First-principles data

1. ordered PbS₀.₂Se₀.₄Te₀.₄ in R3̄m, R3̄m ordered phase, 43% dissimilar pairs: DFT-r2SCAN total energy minus that of the R3̄m configuration in which 29% of pairs are unlike -0.104 meV atom⁻¹